Calculated properties

At the r2SCAN level, La4Ni2CdSn in P21/m shows a density ρ of 6.67 g/cm^3, an energy above the lowest-energy combination of other phases of 22 meV/atom, an energy of cohesion of 4.15 eV/atom and a D(EF) of 0.76 per eV per atom.
At the r2SCAN level, K2NaAlO3 in C2/m, monoclinic shows a density ρ of 2.70 g/cm^3, an energy above the lowest-energy combination of other phases of 27 meV/atom and an energy of cohesion of 4.32 eV/atom.
In the lab, GdSI (hexagonal, P-6) shows a density of 4.98 g/cm³ (X-ray density). At the r2SCAN+rVV10 level, GdSI in Pmmn, orthorhombic shows a density ρ of 5.02 g/cm^3, an energy above the lowest-energy combination of other phases of 14 meV/atom and an energy of cohesion of 4.97 eV/atom.
At the r2SCAN+rVV10 level, LiAlGeSe4 in I222, orthorhombic shows a density ρ of 3.96 g/cm^3, an energy above the lowest-energy combination of other phases of 69 meV/atom and an energy of cohesion of 3.66 eV/atom.
As measured, CuI (marshite, F-43m) has a density of 5.68 g/cm³ (measured specific gravity). According to r2SCAN+D4, rock salt cuprous iodide has a density ρ of 6.90 g/cm^3 and an energy above the lowest-energy combination of other phases of 235 meV/atom.
According to r2SCAN+rVV10, actinium trihydride in Fm-3m, cubic has a density ρ of 7.86 g/cm^3, an energy above the lowest-energy combination of other phases of -51 meV/atom and an energy of cohesion of 3.41 eV/atom.
According to r2SCAN, CrB-type ThRh has a density ρ of 11.97 g/cm^3, an energy above the lowest-energy combination of other phases of -131 meV/atom, an energy of cohesion of 6.67 eV/atom and a D(EF) of 0.57 per eV per atom.
At the r2SCAN level, Rb2LiVO4 in Cmc2_1, orthorhombic shows a density ρ of 3.61 g/cm^3, an energy above the lowest-energy combination of other phases of -21 meV/atom and an energy of cohesion of 4.83 eV/atom.
At the r2SCAN level, CaThGe3 in P-4m2 shows a density ρ of 6.84 g/cm^3, an energy of cohesion of 4.61 eV/atom and a D(EF) of 0.388 per eV per atom.
According to r2SCAN, K6Gd4O9 in C2/m has a density ρ of 5.07 g/cm^3, an energy above the lowest-energy combination of other phases of 31 meV/atom and an energy of cohesion of 5.07 eV/atom.
At the r2SCAN level, Sm3Cu4Si4 in Immm shows a density ρ of 7.05 g/cm^3, an energy above the lowest-energy combination of other phases of 43 meV/atom and a D(EF) of 0.22 per eV per atom.
At the r2SCAN level, TaMoN in P4/nmm, tetragonal shows a density ρ of 13.06 g/cm^3, an energy above the lowest-energy combination of other phases of 19 meV/atom, an energy of cohesion of 7.01 eV/atom and a D(EF) of 0.23 per eV per atom.
As measured, GaS (P63/mmc) has a density of 3.86 g/cm³ (hexagonal (lamellar)). According to optB86b-vdW, beta-gallium monosulfide has a density ρ of 3.86 g/cm^3 and an energy above the lowest-energy combination of other phases of -89 meV/atom.
According to PBE, Ba3BiO in Pm-3m, cubic has a density ρ of 6.46 g/cm^3, an energy above the lowest-energy combination of other phases of 38 meV/atom, an energy of cohesion of 3.75 eV/atom and a D(EF) of 0.59 per eV per atom.
Experimentally, PuNi5 (P6/mmm) has a density of 10.8 g/cm³ (CaZn5 type, X-ray). According to r2SCAN, PuNi5 in P6/mmm, hexagonal has a density ρ of 11.16 g/cm^3, an energy above the lowest-energy combination of other phases of -38 meV/atom, an energy of cohesion of 4.64 eV/atom and a D(EF) of 0.92 per eV per atom.
At the r2SCAN level, Pt2AuGa in P4/mmm shows a density ρ of 17.62 g/cm^3, an energy above the lowest-energy combination of other phases of 46 meV/atom, an energy of cohesion of 4.79 eV/atom and a D(EF) of 0.23 per eV per atom.